First-principles data

formula; symmetry; case; method; remark; result
4H-carborundum; P63mc; Ga on the Si site paired with a native C interstitial, 4H polytype, charge -1, on the Si site with 4 C at 1.88 to 1.89 Å and the C site with 4 Si at 1.88 to 1.90 Å, atom: Ga with 5 C at 1.97 to 2.15 Å, part of the defect; PBEsol ΔSCF on r2SCAN geometries; such values missed their lab check, which had only other elements; Ga 2p core-level binding energy shift relative to substitutional Ga on the Si site in charge state -1 0.60 eV
amorphous Ga-Zn oxide (Ga:Zn = 1:1); -; "Ga atom (with a share of the trapped electrons; neighbours O at 1.87, 1.89 and 1.96 Å; nearest metal Zn at 2.37 Å; 2.72 Å from the defect) at an O vacancy holding one H (charge -1; as H on metal; the missing O was bonded to 1 Ga and 2 Zn; nearest metals Zn at 1.5 Å, Zn at 2.1 Å, Ga at 2.7 Å, Ga at 2.9 Å and Ga at 3.4 Å)"; LAK ΔSCF on r2SCAN geometries; "not checked against measurements; a learned potential made the glass; metals trap two of the electrons; without the cell's charged background, about 0.2 eV higher per unit of positive charge"; Ga 2p binding energy relative to the average for gallium in the defect-free film -1.02 eV
non-crystalline In-Ga oxide of metal composition In:Ga = 1:1; -; "Ga atom (neighbours O at 1.79, 1.87, 1.87 and 2.00 Å; nearest metal In at 3.01 Å; 2.3 Å from the defect) at an O vacancy (charge +2; the missing O was bonded to 1 In and 3 Ga; nearest metals Ga at 2.2 Å, Ga at 2.3 Å, Ga at 2.3 Å, In at 2.7 Å and Ga at 3.0 Å)"; LAK ΔSCF on r2SCAN geometries; "not checked against measurements; a learned potential made the glass; without the cell's charged background, about 0.2 eV higher per unit of positive charge"; Ga 2p binding energy relative to the average for gallium in the defect-free film 0.46 eV
w-aluminium nitride; -; Ga on the Al site paired with Hf on the Al site, charge +1, atom: Ga with 4 N at 1.93 to 1.97 Å, part of the defect; HSE06 ΔSCF on r2SCAN geometries; such values missed their lab check, which had only other elements; Ga 2p core-level binding energy shift relative to substitutional Ga on the Al site in charge state 0 0.57 eV
amorphous Ga2O3; -; "Ga atom (with a share of the trapped electrons; neighbours O at 1.95, 1.97 and 2.05 Å; nearest metal Ga at 2.46 Å; 1.43 Å from the defect) at an O vacancy (charge 0; the missing O was bonded to 3 Ga; nearest metals Ga at 1.4 Å, Ga at 1.5 Å, Ga at 2.8 Å, Ga at 3.2 Å and Ga at 3.3 Å)"; HSE06 ΔSCF on r2SCAN geometries; "not checked against measurements; a learned potential made the glass"; Ga 2p binding energy relative to the average for gallium in the defect-free film 0.00 eV
amorphous multicomponent oxide with In, Ga and Zn cations in a mole ratio of 1:1:2; -; "Ga atom (with a share of the trapped electrons; neighbours O at 1.94, 1.98 and 2.00 Å; nearest metal Zn at 2.49 Å; 4.29 Å from the defect) at interstitial H (charge -1; as a hydroxyl; nearest metals Zn at 2.4 Å, Zn at 2.5 Å, Zn at 2.6 Å, Zn at 2.7 Å and In at 2.8 Å)"; r2SCAN ΔSCF; "not checked against measurements; a learned potential made the glass; it may ionize in a larger cell; metals trap two of the electrons, and in HSE06 such forms are almost never as stable as charge +1; without the cell's charged background, about 0.2 eV higher per unit of positive charge"; Ga 2p binding energy relative to the average for gallium in the defect-free film -0.69 eV
amorphous multicomponent oxide with In, Ga and Zn cations in a mole ratio of 1:4:1; -; "Ga atom (with a share of the trapped electrons; neighbours O at 1.94, 1.94, 1.95 and 2.22 Å; nearest metal Ga at 2.42 Å; 1.72 Å from the defect) at an O vacancy (charge 0; the missing O was bonded to 3 Ga; nearest metals Ga at 1.2 Å, Ga at 1.7 Å, Ga at 3.0 Å, Zn at 3.1 Å and Ga at 3.5 Å)"; r2SCAN ΔSCF; "not checked against measurements; a learned potential made the glass"; Ga 2p binding energy relative to the average for gallium in the defect-free film -0.67 eV
amorphous Ga-Zn oxide (Ga:Zn = 2:1); -; "Ga atom (neighbours O at 1.83, 1.87 and 1.91 Å; H at 1.65 Å; nearest metal Zn at 2.89 Å; 1.65 Å from the defect) at an O vacancy holding one H (charge -1; as H on metal; the missing O was bonded to 2 Ga and 1 Zn; nearest metals Ga at 1.4 Å, Zn at 1.8 Å, Ga at 2.2 Å, Ga at 3.1 Å and Ga at 3.2 Å)"; HSE06 ΔSCF on r2SCAN geometries; "not checked against measurements; a learned potential made the glass; metals trap two of the electrons; without the cell's charged background, about 0.2 eV higher per unit of positive charge"; Ga 2p binding energy relative to the average for gallium in the defect-free film 0.49 eV